Simulation summary

r²SCAN+rVV10 gives α-In2Se3-type AlGaSe2Te monolayer, atomic planes Se/Al/Te/Ga/Se from bottom to top (reversed form, fourfold metal above, in the cell of the polar form with fourfold metal below) (remark: not checked against measurements; the polar form is unstable) an electrostatic potential step (vacuum above minus below) of 1.405 V.

rev-vdW-DF2 predicts that single-layer HfS2 stacked on polar single-layer CuGaP2Se6 (√3×√3 HfS2 on the Cu side of the 1×1 polar layer, rotated 30°, polar layer strained to match and polarized toward the interface) (remark: not checked against measurements) has an electrostatic potential step (vacuum above minus below) of 0.154 V.